Calculated properties

V2RuIr (No. 11) / r²SCAN / plasma frequency 3.24 eV / rms Fermi velocity 3.03 ×10⁵ m/s / resistivity times mean free path 15.5 ×10⁻¹⁶ Ω m² / lowest plasma frequency 2.67 eV / highest plasma frequency 3.88 eV / resistivity times mean free path along best axis 11.6 ×10⁻¹⁶ Ω m²
Mg2Co5GaSi2 (No. 127) / r²SCAN / plasma frequency 2.19 eV / rms Fermi velocity 2.70 ×10⁵ m/s / resistivity times mean free path 31.1 ×10⁻¹⁶ Ω m² / lowest plasma frequency 1.72 eV / highest plasma frequency 2.92 eV / resistivity times mean free path along best axis 17.9 ×10⁻¹⁶ Ω m²
Ti6CSb2 (No. 139) / r²SCAN / plasma frequency 1.79 eV / rms Fermi velocity 1.79 ×10⁵ m/s / resistivity times mean free path 30.3 ×10⁻¹⁶ Ω m² / lowest plasma frequency 1.76 eV / highest plasma frequency 1.87 eV / resistivity times mean free path along best axis 28.8 ×10⁻¹⁶ Ω m²
CoSbTe (No. 31) / r²SCAN / plasma frequency 1.88 eV / rms Fermi velocity 3.64 ×10⁵ m/s / resistivity times mean free path 57.0 ×10⁻¹⁶ Ω m² / lowest plasma frequency 1.42 eV / highest plasma frequency 2.28 eV / resistivity times mean free path along best axis 44.9 ×10⁻¹⁶ Ω m²